First-principles data

| formula | system | method | min. Zr-O bond distance [Å] | d_max(Zr–O) [Å] | bond length between surface Zr and adsorbate As [Å] |
|---|---|---|---|---|---|
| hydroxylated m-ZrO2(-111) at a bridging OH coverage of 4.5 nm⁻² | surface Zr atom (bonded to 6 O, and to As of the adsorbate; 1.6 Å below the adsorbate-free surface's top heavy atom) beside intact adsorbed AsH3, adsorbate coverage of 0.75 per nm² | r²SCAN+rVV10 | 2.01 | 2.33 | 3.09 |